First-principles data

crystal	space group	case	method	remark	result
amorphous indium gallium oxide with an atomic In:Ga ratio of 1:1	-	In atom (bonded to 6 O; 3.41 Å from the defect) at interstitial H (charge +1; as a hydroxyl; nearest metals Ga at 2.5 Å, Ga at 2.7 Å, In at 2.7 Å, In at 2.7 Å and Ga at 2.8 Å)	r2SCAN meta-GGA	not checked against measurements; a learned potential made the glass; without the cell's charged background, about 0.2 eV higher per unit of positive charge; with the core hole its sign may differ	initial-state In 1s core-level shift (CLS) from the mean In binding energy in the defect-free film -0.35 eV; initial-state In 1s core-level binding energy shift relative to the same atom in the defect-free structure 0.25 eV
rock salt magnesium oxide	-	V<sub>Mg</sub>-F<sub>O</sub> complex, in its lowest form at each charge	HSE06 hybrid DFT	not checked against measurements	ε(-1/0) − E<sub>v</sub> 0.75 eV; rate of change with pressure of E<sub>T</sub> − E<sub>V</sub> for the (0/-1) level 4 meV/GPa; pressure coefficient of the (0/-1) transition level relative to the conduction band, as depth below the CBM 60 meV/GPa
Si(100) 2×1 with both atoms of every dimer bearing one F	-	etch step F2(g) → F (on a further Si and a further Si) + F (on a further Si), with the surface's Si-Si parted (the first reaction of F2 near the Si-Ge back bond of (*Ge)SiF3; once the site has reacted with 2 F2; Ge in place of two of the site's Si neighbours), 1.18 nm² cell	RPBE//r²SCAN+rVV10	not checked against measurements	initial-state adsorption energy E<sub>ads</sub> (negative values indicate binding) 0.14 eV; E(product) − E(separated reactants) -4.74 eV
alpha-alumina	R-3c	Sn<sub>Al</sub>, charge +1, no free-carrier scattering, 1e20 defects/cm³, averaged over directions	r²SCAN + T-matrix and Boltzmann transport	this method missed its lab check on dopants that give free carriers; the defect's scattering is probably a little low	phonon heat conductivity at a temperature of 200 K 47.6 W/m-K; phonon heat conductivity at a temperature of 400 K 21.8 W/m-K; phonon heat conductivity at a temperature of 600 K 14.9 W/m-K
the aqueous equilibrium [PO(OH)3] ⇌ [PO2(OH)2]⁻ + H⁺	-	-	DLPNO-CCSD(T)/CBS//B3LYP-D4 plus ωB97M-V/SMD solvation with no outer waters and a literature proton hydration energy	the same calculation in ωB97M-V/SMD missed its lab check; the method's mean absolute error on like measurements is 4.4 log units	−log₁₀ K<sub>a</sub> (T = 25 °C) 1.4
Li2AgAl	F-43m	r2SCAN structure	r²SCAN+SOC + Boltzmann transport with a constant mean free path	the same calculation in r2SCAN missed its lab check	n<sub>H</sub>(295 K) from the magnitude of the mean Hall coefficient 10.2 ×10²² cm⁻³; Hall mobility μ<sub>H</sub> at 295 K per nanometer of mean free path 0.689 cm²/Vs
cubic Cu (copper)	Fm-3m	free-standing 0.76 nm thick (110) film, 6 atomic layers, with 5.5 N atoms/nm² adsorbed in an ordered layer on the top face, 300 K, current along [001]	r2SCAN meta-GGA	not checked against measurements; the adsorbed layer is unstable against desorbing as molecules	width-normalised ballistic conductance for a chemical potential shift of -0.2 eV 6.12 G₀/nm; width-normalised ballistic conductance for a chemical potential shift of -0.1 eV 5.64 G₀/nm; width-normalised ballistic conductance for a chemical potential shift of +0.1 eV 4.99 G₀/nm; width-normalised ballistic conductance for a chemical potential shift of +0.2 eV 5.81 G₀/nm
cubic Ge (germanium)	Fd-3m	Ni on Ge's site at the 30° Shockley partial, Burgers vector 1/6⟨112⟩, line along ⟨110⟩, glide plane (111), core structure: glide set, with its core atoms paired along the line, one defect per 16.1 Å of line	HSE06 on r²SCAN geometries	the same calculation in r2SCAN missed its lab check in Si; an electronic state is unsure	segregation energy to the dislocation with E<sub>F</sub> at VBM + 0.11 eV, sign chosen so that positive means attraction 0.91 eV; segregation energy to the dislocation with E<sub>F</sub> at VBM + 0.61 eV, sign chosen so that positive means attraction 0.94 eV